Calculated properties

| Compound | System | Functional | Remark | Result |
|---|---|---|---|---|
| antiferroelectric PbZrO3 | point defect Al(Pb), Wyckoff position 4h, coordinated by 8 O at 2.73 Å on average | DD-RSH-CAM | a lower state may be missing; this method missed its lab check | E(-/+) - E_VBM 4.06 eV; E_CBM - E(-/+) 0.31 eV |
| amorphous SiO2 with 4.1 OH per nm² | reaction Mo(CO)6 → Mo(CO)5* + CO at a full inhibitor layer of pivalic acid (bound by tBuCOOH + OH* → C5H9O2* + H2O; 2.8 per nm²), 1.45 nm² cell, gas at 10 Pa | transition-state theory on ωB97M-V//r2SCAN+rVV10 | not checked against measurements; one patch of a glass that a learned potential made; the slab has a lower form; with estimated vibrations | log10 of the site-normalized net reaction rate in s⁻¹ at 150 °C, with competing channels neglected -16.0; log10 of the site-normalized net reaction rate in s⁻¹ at 250 °C, with competing channels neglected -13.0; log10 of the site-normalized net reaction rate in s⁻¹ at 350 °C, with competing channels neglected -11.0 |
| Br in place of one Co atom 4.1 Å below the Al/Co-terminated CoAl(110) surface | - | BEEF-vdW on rescaled rev-vdW-DF2 geometries | the same calculation in rev-vdW-DF2 missed its lab check on pure metals | ΔE_sub for μ(Br) = E(HBr gas) − ½ E(H2 gas) and μ(Co) = E(FM solid Co) 5.85 eV |
| bare Cu(100) surface | ordered monolayer of the phosphonic acid C11H25O3P (R-PO(OH)2 → RPO3H* + ½ H2, R = undecyl) | r2SCAN+rVV10 on rev-vdW-DF2 geometries | not checked against measurements; a small difference, which magnifies errors | grafting energy per additional molecule between grafting densities of 3.94 and 4.51 nm⁻² (negative = favourable) -4.2 eV |
| vapor-phase conversion of RhCl(CO) and N2O to RhOCl(CO) and N2 via oxygen transfer | - | r2SCAN-D4//ωB97X-D3(BJ) | the same calculation in ωB97M-V missed its lab check on activation energies | TS enthalpy relative to isolated reactants (triplet surface, T = 298 K) 51.1 kJ/mol |
| HfO2:(La,F) in the polar Pca2₁ phase, 12.5% cation-site La and 6.25% anion-site F | unstressed, one Hf28La4O60F4 SQS, uniform polarization inversion, polar → tetragonal → reversed polar | r2SCAN+rVV10 | the tetragonal structure is distorted | mean anion displacement between the two polarization states, relative to the cations 0.520 Å; anion effective charge Z_eff averaged over its displacement -1.82 e |
| non-crystalline SiCN hydrogenated to 21 at.% H (cell formula Si46N32C26H28) | one He atom, transition state of the bottleneck hop in one glass model, through a ring of 6 Si, 4 C and 2 N, centred 1.35 Å from the closest atom of the undistorted host, tightest contact 1.80 Å from guest He to host H | r2SCAN+rVV10 | the glass is a bond-switching model | atoms-in-molecules (AIM) charge on helium -0.05 e; largest atomic displacement u_max (glass atoms only) 0.48 Å; glass strain energy 0.29 eV |
| single Ta atom on freestanding 1H-WS2 monolayer with an S divacancy formed by removing the top and bottom S atoms of one column | - | r2SCAN+rVV10 | this method missed its lab check | maximum binding energy over all sites, relative to the free atom (positive = bound) 5.85 eV; ΔETS for atom permeation, referenced to the gas-phase atom -1.70 eV; energy at the most stable site relative to bulk Ta 2.46 eV; energy relative to bulk Ta at the transition state for passing through 6.61 eV; energy relative to an adatom on the pristine sheet at its deepest site -3.49 eV; transition-state energy of through-layer migration, adatom on the pristine layer as reference 0.65 eV |